PBEsol on rescaled r²SCAN geometries gives the V_Pt–O complex in platinum dialuminide (#225) (O coordinated by 3 Al, vacancy formation energy included, O from H₂O releasing H₂, removed Pt referenced to elemental Pt) (remark: not checked against measurements) a solution energy (without zero-point energy) of 2.35 eV and a solution energy (with zero-point energy from r2SCAN) of 2.12 eV.

DFT (PBEsol) gives V/N co-doped o-HfO₂ (nonpolar Pbcn, V on 3.12% of cation sites, N on 1.56% of anion sites) (stress-free, Hf₃₁VO₆₃N SQS supercell, one configuration) (remark: not checked against measurements) an energy relative to the polar Pca21 phase of 49.8 meV per formula unit.

RPBE//rev-vdW-DF2 predicts that cobalt monosilicide (210) (#198) (outer planes as cut: Co/Si/Si/Co at depths of 0.0/0.1/0.2/0.3 Å) (remark: not checked against measurements) has a work function of 4.5 eV. Experiment gives CoSi (P213) a work function of 4.87 eV (polycrystal).

rev-vdW-DF2 gives Cl adatom on Rh(111) a shortest bond from adsorbate Cl to surface Rh of 2.42 Å.

rev-vdW-DF2//r²SCAN+rVV10 gives ZrCl4 adsorbed on amorphous HfO₂ with 6.7×10¹⁴ OH/cm² (1.19 nm² surface unit cell) (remark: not checked against measurements; includes a surface proton's move; one patch of a glass that a learned potential made) a molecular adsorption energy (negative if bound) of -2.25 eV.

r²SCAN+rVV10//PBE0-D3(BJ) gives the gas-phase reaction RhCl(CO)2 → RhCl(CO) + CO (remark: not checked against measurements; spin-orbit coupling is treated only roughly) a reaction enthalpy at 298 K of 224.0 kJ/mol.

HSE06 on r²SCAN+rVV10 geometries gives a single layer of Ga₂Se₃ adopting an α-In₂Se₃-type lattice (at +1% biaxial strain, in a form with sixfold metals and the middle anion centred (AbCaB), on the polar form's lattice) (remark: not checked against measurements) an energy relative to the polar form of 563.76 meV per 5-atom cell.

r²SCAN-D4//ωB97X-D3(BJ) predicts that the gas-phase ion-pair formation e⁻ + In(OiPr)3 → In(OiPr)2⁻ + OiPr⁺ (rearranged) + e⁻ (remark: not checked against measurements) has a thermochemical threshold energy at 0 K of 6.06 eV.

r²SCAN on HSE06 geometries predicts that an O vacancy defect adjacent to H at an interstitial site in hafnon (hafnium orthosilicate) (charge 0, spin 1/2, about Cs symmetry, nucleus: H with 1 Si at 1.47 Å and 1 Hf at 2.33 Å, part of the defect, 2.8 Å from the atom with the most spin) (remark: this charge is never the stable one) has an isotropic ¹H hyperfine coupling a of -21.5 MHz, an axial ¹H hyperfine coupling b (A∥ = a + 2b) of 17.3 MHz and a net spin on the atom (in its Voronoi cell) of 0.203 electrons.

B3LYP-D4/C-PCM gives the second transition state in the aqueous cleavage of the Si-N bond of Si(NH2)2F-NHSiH3 (a cluster model of silicon nitride) by two HF (3 further explicit waters, etchant at 1 mol/L, its parts already together, associative path; at this point: H transfer) a Si-N distance (bond to the leaving group) of 1.711 Å and a magnitude of the imaginary frequency of 590 cm-1.

optB88-vdW//rev-vdW-DF2 predicts that CNH2 adsorbed on Si-terminated HfSi(210) (axes b < c < a) (remark: the same calculation in rev-vdW-DF2 missed its lab check) has a formation energy (against CH4(g), NH3(g) and H2(g)) of 1.17 eV.

r²SCAN+rVV10 predicts that the band of the rock of NH2 bonded to Al (mixed with the Al-N stretch of NH2 bonded to Al; motion of the slab's own bonds; 7 modes per cell) at the reacting site before the step N-H* + HfCl4 → N-HfCl3* + HCl on AlN(101̄0) with NH₂ and H coadsorbed one per site on all first-layer Al and N atoms respectively (0.9 nm² supercell) has a share of the named motion in the band of 61 %.